r2SCAN gives La₄Co₂Rh (space group I4̄2d, no. 122) a quadrupole coupling size (Co) of 72.3 MHz, a highest NQR line (Co) of 15.4 MHz, a field gradient Vzz (Rh) of -10.4 ×10²¹ V/m² and a field gradient's asymmetry (Rh) of 0.00.

r2SCAN+rVV10 predicts that C₁₁H₁₂ClNO₄ (space group P1̄, no. 2) has an elastic constant (C45) of 1.0 GPa, an elastic constant (C46) of -1.0 GPa and an elastic constant (C56) of -2.4 GPa.

r2SCAN+rVV10 predicts that TlAgSr₂I₆ (space group R3, no. 146) has a formation energy of -1.3 eV/atom.

r2SCAN predicts that SrAg₂F₆ (space group P2₁/m, no. 11) has an electron mass (along b) of 6.0 m_e and an electron mass (along a) of 11 m_e.

r2SCAN predicts that Ru-99 Mossbauer data on ScRuRhIn (space group F4̄3m, no. 216) has an isomer shift against Ru metal (Ru) of -0.57 mm/s and a quadrupole coupling (Ru) of 0.00 mm/s.

r2SCAN+rVV10 gives AgAsP2Se6 (space group R-3) an energy above hull of 0.0 meV/atom, a cohesive energy of 3.09 eV/atom and a density of 4.90 g/cm³.

r2SCAN gives Eu2Pt3Sn5 (space group Cmc21) a states at the Fermi level per eV per atom of its element (Eu 5d) of 0.25, a states at the Fermi level per eV per atom of its element (Eu 4f) of 1.16, a states at the Fermi level per eV per atom of its element (Pt 5d) of 0.14, a states at the Fermi level per eV per atom of its element (Sn 5s) of 0.045 and a states at the Fermi level per eV per atom of its element (Sn 5p) of 0.22.

r2SCAN gives Ti2NiZn (space group Pmma) a volume of 14 Å³/atom.

r2SCAN predicts that Mg₄ZnGa₂ (space group Cmcm, no. 63) has a mean Bader basin volume (Mg) of 7.6 Å³, a mean Bader basin volume (Zn) of 38.2 Å³ and a mean Bader basin volume (Ga) of 34.2 Å³.

r2SCAN predicts that Sn-119 Mossbauer data on CaLa₂PdPt₂Sn₃ (space group Amm2, no. 38) has a mean isomer shift against CaSnO3 or SnO2 of 1.85 mm/s.

r2SCAN+rVV10 gives La6As3P2Te (space group C2/m) a states at Fermi level with spin-orbit coupling of 0.21 per eV per atom.

r2SCAN predicts that Sc₂PtAl₃ (space group R3̄m, no. 166) has an interband ε2 (3 eV) of 8.7 and an interband ε2 (5 eV) of 13.

r2SCAN predicts that Ca3Ga2O6 (space group I4/mmm) has a bulk over shear modulus of 2.66, a longitudinal sound speed of 6.93 km/s, a transverse sound speed of 3.47 km/s, a mean sound speed of 3.89 km/s, a Debye temperature of 503 K and a minimum lattice thermal conductivity of 1.5 W/(m K).

r2SCAN+rVV10 predicts that Ba₁₂InC₁₈H₄ (space group C2/m, no. 12) has a log moment slope with log volume of 1.02 and a hydrostatic bulk modulus of 44.4 GPa.

r2SCAN predicts that MgAu12In3 (space group P4/mmm) has a plasma frequency of 7.48 eV, a rms Fermi velocity of 11.2 ×10⁵ m/s, a resistivity times mean free path of 10.2 ×10⁻¹⁶ Ω m², a lowest plasma frequency of 7.23 eV, a highest plasma frequency of 7.59 eV and a resistivity times mean free path along best axis of 9.91 ×10⁻¹⁶ Ω m².

r2SCAN predicts that Ca3Pt3Ga8 (space group Immm) has a formation energy of -0.7 eV/atom.

r2SCAN predicts that LaNi₂Cu₁₀ (space group Fmmm, no. 69) has a states at the Fermi level of 0.51 per eV per atom.

r2SCAN+U shifted to the HSE06 gap gives NiHfF₆ (space group R3̄, no. 148) a refractive index at long wavelengths of 1.50, an electronic permittivity of 2.24, a refractive index at 589 nm of 1.51, a birefringence at long wavelengths of 0.003, a birefringence at 589 nm of 0.004 and a Abbe number of 76.

r2SCAN+U shifted to the HSE06 gap predicts that MnInCr₂O₆ (space group P1, no. 1) has a refractive index at long wavelengths of 2.21, an electronic permittivity of 4.87, a refractive index at 589 nm of 2.30, a birefringence at long wavelengths of 0.139, a birefringence at 589 nm of 0.167 and an onset of direct absorption at 1 per μm of 2.64 eV.

r2SCAN predicts that CaNiIn (space group Pnma, no. 62) has a permittivity at 633 nm (ε1) of -4.1 and a permittivity at 633 nm (ε2) of 14.

r2SCAN gives Zr₃Zn₃Ga (space group Imm2, no. 44) a volume of 18 Å³/atom.

r2SCAN predicts that Ca₂NiPt₃Ga₄ (space group P4̄m2, no. 115) has a magnetisation of 0.022 T and a spin polarisation at Fermi level of 9 %.

r2SCAN predicts that LaMg₃Cu (space group P2₁/m, no. 11) has a formation energy of -0.1 eV/atom.

r2SCAN gives CrNi6Cu (space group P4/mmm) a states at the Fermi level per eV per atom of its element (Cr 3d) of 0.99, a states at the Fermi level per eV per atom of its element (Ni 3d) of 0.92 and a states at the Fermi level per eV per atom of its element (Cu 3d) of 0.25.